DFT results

luzonite-type AlGa<sub>3</sub>As<sub>4</sub>, Gd substituting for Ga, atomically ordered alloy, each species in equilibrium with its pure elemental phase | HSE06 hybrid DFT (remark: the guest's 4f shell is frozen; not checked against measurements) | defect formation energy with E<sub>F</sub> halfway between the VBM and CBM -0.25 eV | thermodynamically stable charge state at E<sub>F</sub> = E<sub>VBM</sub> + E<sub>g</sub>/2 0.00 e | energy of formation for net charge 0 with the electron chemical potential at the VBM -0.25 eV